Calculations on Ba₃Ga₂Sn₂ [Immm, #71] with r²SCAN yield a volume of 35.1 Å³ per atom.